We ran transition-state theory on rev-vdW-DF2//r²SCAN+rVV10 on the reaction O-H* + BuCN → O-(BuCN·H)* (BuCN = pentanenitrile) on SiOCH model surface of methylated a-SiO$_{2}$ (2.8 Si-CH$_{3}$/nm², 1.4 OH/nm²) (1.45 nm² slab cell, gas phase at 10 Pa) (remark: this method missed its lab check on sticking probabilities; one patch of a glass that a learned potential made; the slab may have a lower form) and found that its Arrhenius activation energy of the reaction from the adsorbed state (250 °C) is 1.92 eV, its log10 of the rate constant of the reaction from the adsorbed state in s⁻¹ (250 °C) is -6.1, its log10 of the reverse rate constant in s⁻¹ (250 °C) is -2.3 and its log10 of the forward rate per site in s⁻¹, ignoring the reverse reaction (250 °C) is -12.1.